Calculated properties

LaCo2BSi (space group I4mm) by HSE06 => theoretical band gap 0.00 eV
AlFe₂Zr₂ (space group #71), +3% uniaxial strain along [100] by HSE06 => theoretical band gap 0.00 eV
BrCl₅Cs₂Ge (space group #107), +0.8% uniaxial strain along [110] by r2SCAN+D3(BJ) => theoretical band gap 2.35 eV
Cu₂GeMgTe₄ (space group #121) by HSE06 => theoretical band gap 0.99 eV
CaPd₂Zn₂ (space group #69) by HSE06 => theoretical band gap 0.00 eV
AlCuSTe (space group #9) by HSE06 => theoretical band gap 2.49 eV
N₃TaV₅ (space group #8) by PBEsol => theoretical band gap 0.00 eV
Cu₄GeHg₂S₈Si (space group #6), -1% uniaxial strain along [100] by r2SCAN+SOC => theoretical band gap 0.56 eV
In₃Rh₂ (space group #164) by PBEsol+DMFT => theoretical band gap 0.00 eV
NbCu2 (space group Immm) by SCAN => theoretical band gap 0.00 eV
Mo₈W (space group #139), +3.6% biaxial strain in the (100) plane by HSE06 => theoretical band gap 0.00 eV
MnNi (space group #65) by PBEsol (remark: doubtful) => theoretical band gap 0.00 eV [measured: MnNi (L1_0, P4/mmm): band gap = 0 eV (a metal, no gap)]
MgSSeZn (space group #1), +2.4% biaxial strain in the (001) plane by HSE06 => theoretical band gap 2.85 eV
KNa₂O₃PS (space group #8), -0.5% biaxial strain in the (001) plane by DD-RSH-CAM => theoretical band gap 7.50 eV
F₆RaRb (space group #200), +2% uniaxial strain along [001], other dimensions held by HSE06 => theoretical band gap 0.00 eV
spinel CdIn2O4 (space group Fd-3m), +2% biaxial strain in the (110) plane, other dimensions held by r²SCAN => theoretical band gap 1.36 eV
NbWRu6Si4 (space group I4/mmm), +1% uniaxial strain along [001] by WC => theoretical band gap 0.00 eV
HfS₄Sn (space group #156), +0.75% biaxial strain in the (0001) plane by GW (G₀W₀@HSE06) => theoretical band gap 2.34 eV
HfS₆Sn₂ (space group #148) by HSE06+D3(BJ) => theoretical band gap 1.39 eV
MgSeTe₂Zn₂ (space group #44) by PBEsol+D3(BJ) => theoretical band gap 1.46 eV
BBaCuSe₃ (space group #12) by DD-r2SCANH => theoretical band gap 2.20 eV
Au₂Cs₃P₂Rb (space group #6) by LDA => theoretical band gap 0.67 eV
Be₂P₃SbSi₂ (space group #5), on the lattice of Be2Si2P3As by N12 => theoretical band gap 0.55 eV
AgAuSn₈ (space group #21), +1% biaxial strain in the (100) plane by HSE06 => theoretical band gap 0.00 eV